Computed values

* FeCoP2 in No. 31: r2SCAN meta-GGA mean Bader basin volume (Fe) 9.2 Å³, mean Bader basin volume (Co) 9.4 Å³, mean Bader basin volume (P) 13.0 Å³
* Ti4ZnSbN2 in No. 187: r2SCAN meta-GGA mean Bader basin volume (Ti) 10.0 Å³, mean Bader basin volume (Zn) 21.9 Å³, mean Bader basin volume (Sb) 24.3 Å³, mean Bader basin volume (N) 12.0 Å³
* Mg2Au4Zn in No. 12: r2SCAN meta-GGA mean Bader basin volume (Mg) 5.9 Å³, mean Bader basin volume (Au) 26.3 Å³, mean Bader basin volume (Zn) 12.2 Å³
* Y2Zn5Al3 in No. 72: r2SCAN meta-GGA mean Bader basin volume (Y) 16.8 Å³, mean Bader basin volume (Zn) 21.3 Å³, mean Bader basin volume (Al) 13.8 Å³
* Bi6ZnP2O14F2 in No. 15: r2SCAN meta-GGA mean Bader basin volume (Bi) 19.7 Å³, mean Bader basin volume (Zn) 9.8 Å³, mean Bader basin volume (P) 2.9 Å³, mean Bader basin volume (O) 14.6 Å³, mean Bader basin volume (F) 16.3 Å³
* Sc4GaTe2Se in P2/m: r2SCAN meta-GGA mean Bader basin volume (Sc) 12.2 Å³, mean Bader basin volume (Ga) 31.6 Å³, mean Bader basin volume (Te) 37.3 Å³, mean Bader basin volume (Se) 30.8 Å³
* TaCoGa2 in No. 123: r2SCAN meta-GGA mean Bader basin volume (Ta) 16.4 Å³, mean Bader basin volume (Co) 12.2 Å³, mean Bader basin volume (Ga) 13.5 Å³
* Y2MnIr4Ga3 in No. 115: r2SCAN meta-GGA mean Bader basin volume (Y) 15.2 Å³, mean Bader basin volume (Mn) 12.5 Å³, mean Bader basin volume (Ir) 24.2 Å³, mean Bader basin volume (Ga) 13.2 Å³
* K2ScUTe4 in No. 10: r2SCAN+rVV10 mean Bader basin volume (K) 22.3 Å³, mean Bader basin volume (Sc) 12.5 Å³, mean Bader basin volume (U) 24.2 Å³, mean Bader basin volume (Te) 48.8 Å³
* Y2GaSi in No. 11: r2SCAN meta-GGA mean Bader basin volume (Y) 17.4 Å³, mean Bader basin volume (Ga) 27.3 Å³, mean Bader basin volume (Si) 29.1 Å³
* HgTaS2 in No. 166: r2SCAN+rVV10 mean Bader basin volume (Hg) 28.9 Å³, mean Bader basin volume (Ta) 12.1 Å³, mean Bader basin volume (S) 22.3 Å³
* Ca11Mn2N10 in No. 8: r2SCAN meta-GGA mean Bader basin volume (Ca) 14.1 Å³, mean Bader basin volume (Mn) 17.2 Å³, mean Bader basin volume (N) 21.4 Å³